First-principles data

Calculations on Ru at the Σ3 (112)[1$\bar{1}$0] symmetric tilt grain boundary (coherent twin) in bcc Mo (substituted for Mo, areal solute concentration 2.74 atoms/nm²) with PBEsol + Landauer transport (remark: the same calculation in r2SCAN missed its lab check on pure metals' clean boundaries; may not be converged) yield a solute contribution to the specific grain boundary resistance of 0.012 fΩ m², a resistance-area product of 0.661 fΩ m², a mean probability of electron backscattering at the interface of 45.0 % and a specific Landauer conductance (per unit area) of 0.6811 ×10¹⁵ S/m².

With LAK + Landauer transport, we obtain for N at the (11-23)[1-100] symmetric tilt grain boundary in hcp Ru (interstitial, 3.63 solute atoms per nm²) (remark: the same calculation in r2SCAN missed its lab check on pure metals' clean boundaries; may not be converged) a solute contribution to the specific grain boundary resistance of -0.020 fΩ m², a resistance-area product of 0.637 fΩ m², a mean probability of electron backscattering at the interface of 52.7 % and a specific Landauer conductance (per unit area) of 0.8270 ×10¹⁵ S/m².

With LAK + Landauer transport, we obtain for fcc Cu asymmetric Σ75 grain boundary (3 $\bar{4}$ 0)/(2 $\bar{1}$1 10) (52.2°) with interstitial F (rank 57 among 62 sites, lowest MLIP energy first, solute density 1.04 nm⁻²) (remark: the same calculation in r2SCAN missed its lab check on pure metals' clean boundaries; it moved off that site as it relaxed) a solute contribution to the specific grain boundary resistance of 0.059 fΩ m², a resistance-area product of 0.260 fΩ m², a mean probability of electron backscattering at the interface of 23.3 % and a specific Landauer conductance (per unit area) of 0.8946 ×10¹⁵ S/m².

With LAK + Landauer transport, we obtain for substitutional Ag on Ru sites at the Σ3 (112)[1$\bar{1}$0] STGB in CsCl-structured RuAl (1.15 solute atoms/nm²) (remark: the same calculation in r2SCAN missed its lab check on pure metals' clean boundaries; the solute hardly binds there; the solute's site lies off the boundary plane; may not be converged) a solute contribution to the specific grain boundary resistance of 0.034 fΩ m², a resistance-area product of 0.731 fΩ m², a mean probability of electron backscattering at the interface of 49.9 % and a specific Landauer conductance (per unit area) of 0.6827 ×10¹⁵ S/m².